* Ba2ZnPtO6 (barium zinc platinum oxide) (space group Fm-3m, no. 225): DFT (r2SCAN) Ba 5p PDOS per atom integrated over occupied states 5.9, occupied Ba 5p band center relative to the Fermi level -10.70 eV, Zn 3d PDOS per atom integrated over occupied states 9.9, occupied Zn 3d band center relative to the Fermi level -5.28 eV, Pt 5d PDOS per atom integrated over occupied states 7.2, occupied Pt 5d band center relative to the Fermi level -5.22 eV
* Bi2Cu2ScO4Te2 (space group I4/mmm, no. 139): r2SCAN+rVV10 Sc 3d PDOS per atom integrated over occupied states 1.1, occupied Sc 3d band center relative to the Fermi level -4.62 eV, O 2p PDOS per atom integrated over occupied states 5.0, occupied O 2p band center relative to the Fermi level -4.38 eV, Te 5s PDOS per atom integrated over occupied states 1.8, occupied Te 5s band center relative to the Fermi level -11.78 eV
* YTiO3F (space group C2/m, no. 12): DFT (r2SCAN) Y 4d PDOS per atom integrated over occupied states 1.1, Y 4d-band center vs. VBM (occupied states) -2.61 eV, Ti 3d PDOS per atom integrated over occupied states 1.9, Ti 3d-band center vs. VBM (occupied states) -2.60 eV, O 2p PDOS per atom integrated over occupied states 4.9, O 2p-band center vs. VBM (occupied states) -1.65 eV
* As16Te3 (space group R-3m): r2SCAN+rVV10 As 4s PDOS per atom integrated over occupied states 1.8, occupied As 4s band center relative to the Fermi level -11.26 eV, As 4p PDOS per atom integrated over occupied states 3.2, occupied As 4p band center relative to the Fermi level -4.27 eV, Te 5s PDOS per atom integrated over occupied states 1.9, occupied Te 5s band center relative to the Fermi level -11.76 eV
* LaPdAuZn intermetallic (space group R3m, no. 160): DFT (r2SCAN) Au 5d PDOS per atom integrated over occupied states 9.6, occupied Au 5d band center relative to the Fermi level -5.16 eV, Zn 3d PDOS per atom integrated over occupied states 10, occupied Zn 3d band center relative to the Fermi level -7.57 eV
* C7H5KO5S (space group P-1, no. 2): r2SCAN+rVV10 K 3p PDOS per atom integrated over occupied states 6.0, K 3p-band center vs. VBM (occupied states) -10.78 eV, H 1s PDOS per atom integrated over occupied states 0.6, H 1s-band center vs. VBM (occupied states) -5.41 eV, C 2p PDOS per atom integrated over occupied states 2.7, C 2p-band center vs. VBM (occupied states) -4.19 eV
* Ag2SiTe3 (space group Cmc21, no. 36): r2SCAN+rVV10 Ag 4d PDOS per atom integrated over occupied states 9.9, Ag 4d-band center vs. VBM (occupied states) -4.03 eV, Si 3p PDOS per atom integrated over occupied states 2.5, Te 5s PDOS per atom integrated over occupied states 1.8, Te 5s-band center vs. VBM (occupied states) -11.47 eV, Te 5p PDOS per atom integrated over occupied states 4.5
* Sr6MgIn intermetallic (space group I4/mmm, no. 139): DFT (r2SCAN) In 5s PDOS per atom integrated over occupied states 1.7, occupied In 5s band center relative to the Fermi level -5.06 eV, In 5p PDOS per atom integrated over occupied states 3.6, occupied In 5p band center relative to the Fermi level -1.02 eV
* ReSbOF10 (space group Cmmm, no. 65): r2SCAN+rVV10 O 2p PDOS per atom integrated over occupied states 4.3, O 2p-band center vs. VBM (occupied states) -2.48 eV, F 2p PDOS per atom integrated over occupied states 5.5, F 2p-band center vs. VBM (occupied states) -2.00 eV
* Na4CoIr3S8 (sodium cobalt iridium sulfide) (space group R-3m, no. 166): DFT (r2SCAN) Co 3d PDOS per atom integrated over occupied states 7.6, Co 3d-band center vs. VBM (occupied states) -1.70 eV, Ir 5d PDOS per atom integrated over occupied states 7.6, Ir 5d-band center vs. VBM (occupied states) -2.66 eV, S 3p PDOS per atom integrated over occupied states 4.7, S 3p-band center vs. VBM (occupied states) -3.81 eV
* C12H8CdN8S2 (space group P-1, no. 2): r2SCAN+rVV10 H 1s PDOS per atom integrated over occupied states 0.7, H 1s-band center vs. VBM (occupied states) -6.78 eV, S 3p PDOS per atom integrated over occupied states 4.3, S 3p-band center vs. VBM (occupied states) -1.88 eV
* RuIrGaAl intermetallic (space group F-43m, no. 216): DFT (r2SCAN) Ru 4d PDOS per atom integrated over occupied states 7.6, occupied Ru 4d band center relative to the Fermi level -2.13 eV, Ir 5d PDOS per atom integrated over occupied states 8.1, occupied Ir 5d band center relative to the Fermi level -3.00 eV, Ga 4s PDOS per atom integrated over occupied states 0.9, occupied Ga 4s band center relative to the Fermi level -7.96 eV
* CoNi intermetallic (space group Pnma, no. 62): DFT (r2SCAN) Co 3d PDOS per atom integrated over occupied states 7.7, occupied Co 3d band center relative to the Fermi level -3.03 eV, Ni 3d PDOS per atom integrated over occupied states 8.8, occupied Ni 3d band center relative to the Fermi level -2.47 eV
* GeSbS (space group C2/m, no. 12): r2SCAN+rVV10 Ge 4s PDOS per atom integrated over occupied states 1.4, occupied Ge 4s band center relative to the Fermi level -9.14 eV, Ge 4p PDOS per atom integrated over occupied states 2.4, Sb 5s PDOS per atom integrated over occupied states 1.8, occupied Sb 5s band center relative to the Fermi level -8.53 eV, Sb 5p PDOS per atom integrated over occupied states 3.1
* Ba7Al4Ge9 (barium aluminum germanide) (space group Fmm2, no. 42): DFT (r2SCAN) Ba 5p PDOS per atom integrated over occupied states 6.0, occupied Ba 5p band center relative to the Fermi level -13.93 eV, Al 3p PDOS per atom integrated over occupied states 2.3, occupied Al 3p band center relative to the Fermi level -3.72 eV, Ge 4s PDOS per atom integrated over occupied states 1.5, occupied Ge 4s band center relative to the Fermi level -8.34 eV
* LuOAt (space group P4/nmm, no. 129): r2SCAN+rVV10 Lu 5d PDOS per atom integrated over occupied states 1.3, Lu 5d-band center vs. VBM (occupied states) -3.81 eV, Lu 4f PDOS per atom integrated over occupied states 14, Lu 4f-band center vs. VBM (occupied states) -3.97 eV, O 2p PDOS per atom integrated over occupied states 4.9, O 2p-band center vs. VBM (occupied states) -4.01 eV
* La6Ir3Ag intermetallic (space group P21/m, no. 11): DFT (r2SCAN) Ag 4d PDOS per atom integrated over occupied states 9.8, occupied Ag 4d band center relative to the Fermi level -5.14 eV
* Ba5(PO4)3F (space group P63/m): DFT (r2SCAN) F 2p PDOS per atom integrated over occupied states 5.8, F 2p-band center vs. VBM (occupied states) -2.51 eV
* Tl3Mn2HfTe6 (space group C2/m): r2SCAN+rVV10 Te 5s PDOS per atom integrated over occupied states 1.8, occupied Te 5s band center relative to the Fermi level -11.13 eV, Te 5p PDOS per atom integrated over occupied states 4.6, occupied Te 5p band center relative to the Fermi level -2.61 eV
* BaRh2InGa intermetallic (space group P4/nmm, no. 129): DFT (r2SCAN) Ba 5p PDOS per atom integrated over occupied states 5.9, occupied Ba 5p band center relative to the Fermi level -13.14 eV, Rh 4d PDOS per atom integrated over occupied states 8.6, occupied Rh 4d band center relative to the Fermi level -1.97 eV, In 5s PDOS per atom integrated over occupied states 1.2, occupied In 5s band center relative to the Fermi level -5.78 eV
* Th2Ge (thorium germanide) (space group I4/mcm, no. 140): DFT (r2SCAN) Th 6d PDOS per atom integrated over occupied states 2.9, occupied Th 6d band center relative to the Fermi level -1.51 eV, Th 5f PDOS per atom integrated over occupied states 0.4, occupied Th 5f band center relative to the Fermi level -1.18 eV, Ge 4s PDOS per atom integrated over occupied states 1.3, occupied Ge 4s band center relative to the Fermi level -8.26 eV
* La3YPd12 intermetallic (space group P4/mmm, no. 123): DFT (r2SCAN) La 5d PDOS per atom integrated over occupied states 2.2, occupied La 5d band center relative to the Fermi level -2.97 eV, La 4f PDOS per atom integrated over occupied states 0.3, occupied La 4f band center relative to the Fermi level -2.45 eV, Y 4d PDOS per atom integrated over occupied states 1.9, occupied Y 4d band center relative to the Fermi level -2.81 eV
* Sc2Hf2Zr intermetallic (space group Cmcm, no. 63): DFT (r2SCAN) Sc 3d PDOS per atom integrated over occupied states 1.8, occupied Sc 3d band center relative to the Fermi level -0.94 eV, Hf 5d PDOS per atom integrated over occupied states 3.0, occupied Hf 5d band center relative to the Fermi level -1.45 eV, Zr 4d PDOS per atom integrated over occupied states 3.2, occupied Zr 4d band center relative to the Fermi level -1.32 eV
* perovskite CeFeO3: r2SCAN+U Ce 5d PDOS per atom integrated over occupied states 1.2, Ce 5d-band center vs. VBM (occupied states) -4.98 eV, Ce 4f PDOS per atom integrated over occupied states 1.2, Ce 4f-band center vs. VBM (occupied states) -0.44 eV, Fe 3d PDOS per atom integrated over occupied states 5.7, Fe 3d-band center vs. VBM (occupied states) -7.47 eV